Computed values

| Crystal | Symmetry | Theory | Onset of strong absorption (10 per μm) [eV] | Reflectance at 589 nm [%] | Refractive index at 589 nm | Extinction coefficient at 589 nm | Refractive index at 193 nm | Extinction coefficient at 193 nm |
|---|---|---|---|---|---|---|---|---|
| Cs₂K₂SSe | No. 99 | HSE06 | 3.831 | 10.92 | 1.987 | 0.000 | 1.700 | 1.083 |
| LiMg₂NS | No. 123 | r²SCAN | 3.784 | 17.70 | 2.453 | 0.000 | 2.599 | 1.859 |
| sodium metagallate | No. 166 | GGA-PBEsol | 2.518 | 15.24 | 2.232 | 0.296 | 1.911 | 0.515 |
| BaS₃Sn₂ | No. 139 | r²SCANh | 1.754 | 40.65 | 4.245 | 1.050 | 1.694 | 1.261 |
| HgNa₂Te₂ | No. 139 | HSEsol | 3.296 | 18.99 | 2.542 | 0.070 | 1.724 | 1.607 |
| C₆K₂N₆OsZn | No. 225 | GGA-PBEsol | 4.432 | 9.699 | 1.905 | 0.000 | 1.732 | 0.310 |
| CsIO3 | Pmn21 | r²SCAN | 4.053 | 10.65 | 1.969 | 0.000 | 1.802 | 0.673 |
| O₅Sc₂Sr₃Te | No. 123 | GW (G₀W₀@HSE06) | 5.202 | 12.63 | 2.102 | 0.000 | 2.669 | 1.344 |